According to DD-PBE0 on HSE06 geometries, zirconium substituting for yttrium (ZrY) in bixbyite Y<sub>2</sub>O<sub>3</sub> (charge 0, spin 1/2, on the Y site with 6 O at a mean 2.28 Å, about C3 symmetry, nucleus: Y with 6 O at 2.25 to 2.32 Å, 3.5 Å from the atom with the most spin, mean of 3 alike) (remark: hardly checked against measurements for such a metal; the isotropic part lacks core polarization) has an isotropic ⁸⁹Y hyperfine coupling a of -3.14 MHz and an axial ⁸⁹Y hyperfine coupling b (A∥ = a + 2b) of -0.11 MHz. According to RPBE ΔSCF on r²SCAN+rVV10 geometries, a C atom (in C2H5; bonded to 2 H and C, and to 3 Co of the surface) of the adsorbed product of the step ZnEt2 → ZnEt* + Et* on clean Co(0001) surface (coverage 1.19 per nm²) (remark: not checked against measurements; the product may have lower forms) has a core-level C 1s binding-energy shift (relative to C bonded to 3 H and C in gaseous ZnEt2, after adding the adsorbate-free surface's work function) of -1.38 eV. At the r²SCAN level, the Ga2In≡As• dangling-bond center near the Al<sub>2</sub>O<sub>3</sub>/In<sub>0.5</sub>Ga<sub>0.5</sub>As(110) interface (1.1 Å into the In0.5Ga0.5As from interface 2, the lower (110) face of In0.5Ga0.5As against Al2O3, total charge -1, reaction: As-H + H in a bond of the channel → bare As + H2) (remark: one path at one site in one model; the reactants have a lower arrangement; the products have a lower arrangement; only H's modes are counted, with one too many at the saddle; not checked against measurements) shows a zero-point correction to the forward barrier (with hydrogen) of -0.062 eV, a zero-point correction to the forward barrier (with deuterium) of -0.044 eV, a zero-point correction to the reverse barrier (with hydrogen) of -0.107 eV, a zero-point correction to the reverse barrier (with deuterium) of -0.076 eV, a zero-point correction to the reaction energy (with hydrogen) of 0.045 eV and a zero-point correction to the reaction energy (with deuterium) of 0.032 eV. At the DD-r²SCAN level, Ga on Al's site next to a vacancy of N in wurtzite AlN (space group P63mc) (net spin 0 μB at charge -1 and 1 μB at charge -2, in a metastable form at charge -1) (remark: a lower electronic state was found; such values missed their lab check) shows a relaxation energy (charge -1, from the geometry of charge -2) of 0.84 eV, a Huang Rhys factor (charge -1, from the geometry of charge -2) of 23, an effective phonon energy (charge -1, along the -1/-2 configuration coordinate) of 30 meV, a relaxation energy (charge -2, from the geometry of charge -1) of 1.01 eV, a Huang Rhys factor (charge -2, from the geometry of charge -1) of 25 and an effective phonon energy (charge -2, along the -1/-2 configuration coordinate) of 35 meV. At the r²SCAN+rVV10 level, HF-covered tetragonal SrTiO<sub>3</sub>(001), SrO-terminated, at 9.9 HF per nm², starting from the bare surface (1.21 nm² cell) (remark: a rebuilt layer, which a real surface needn't reach) shows a number of broken back bonds in the cell of 16. According to PW6B95-D3(BJ)//ωB97X-D3(BJ) (ωB97X-V for some structures), gas-phase ligand exchange between WHF<sub>5</sub> and BH<sub>3</sub> to form WH<sub>2</sub>F<sub>4</sub> and BH<sub>2</sub>F (remark: not checked against measurements) has a transition-state enthalpy at 298 K (relative to the separated reactants, singlet path, step 2 of 2) of -61.9 kJ/mol. At the PBEsol on HSE06 geometries level, iridium in an interstitial position (Ir<sub>i</sub>) in alpha-quartz SiO<sub>2</sub> (space group P3<sub>2</sub>21) (charge +2, spin 1/2, about C1 symmetry, nucleus: O with 2 Si at 1.63 to 1.66 Å and 1 Ir at 2.47 Å, 2.47 Å from the atom with the most spin) (remark: the sign means little, as η is near 1) shows a quadrupole coupling eQVzz/h of ¹⁷O of 4.74 MHz. At the LDA level, beryllium and hafnium co-doped GaN, rocksalt phase, at 16.7% and 16.7% of the cation sites, respectively (stress-free, one quasi-random Ga32Be8Hf8N48 cell) (remark: not checked against measurements) shows a lattice constant a of 4.241 Å. According to r²SCAN, an In atom (bonded to 5 O at 2.08 to 2.23 Å) in amorphous ternary oxide containing indium and zinc in a mole ratio of 1 to 1 (defect-free, quenched sample 5) (remark: such values missed their lab check, which had only other elements; a learned potential made the glass; the sign means little, as η is near 1) has a quadrupole coupling C_Q of ¹¹⁵In of 93 MHz and a field-gradient asymmetry η of 0.96. According to r²SCAN, F on O's site next to Si on Hf's site in HfSiO4 (space group I41/amd) (charge -1) has a Bader charge of Si (one atom 1.3 Å from the defect's centre) of 1.77 e, a Bader charge of O (one atom 2.4 Å from the defect's centre, the lower in value of 2 sorts there) of -1.59 e, a Bader charge of O (one atom 2.4 Å from the defect's centre, the higher in value of 2 sorts there) of -1.47 e, a Bader charge of O (one atom 2.5 Å from the defect's centre) of -1.48 e, a Bader charge of O (mean over 2 atoms 2.6 Å from the defect's centre) of -1.47 e and a Bader charge of Si (one atom 2.9 Å from the defect's centre) of 3.19 e. According to HSE06, interstitial Au in 2H-MoSe2 (space group P63/mmc) has a distance from the Au atom to its nearest neighbour, Se (charge +1) of 2.33 Å and a distance from the Au atom to its nearest neighbour, Se (charge -1) of 2.64 Å. At the r²SCAN+rVV10 level, the antipolar Pbca phase of ZrO<sub>2</sub> with Ga substituted on 6.25% of the cation sites and 1.56% of the O sites vacant for charge compensation (clamped to the polar phase's (001) plane at +3% biaxial strain, in its own lowest orientation, one quasi-random Zr30Ga2O63 cell) shows a mean Bader charge of Ga of 1.98 e, a mean Bader charge of Zr of 2.68 e and a mean Bader charge of O of -1.34 e.